DFT results

formula, symmetry, functional, result
tetragonal Cu15Al4Si, "P4/mmm, no. 123", r²SCAN, average Bader volume of Cu 13.2 Å³; average Bader volume of Al 7.2 Å³; average Bader volume of Si 13.4 Å³
monoclinic BiF5, "C2/c, no. 15", r2SCAN+rVV10, average Bader volume of Bi 11.9 Å³; average Bader volume of F 14.7 Å³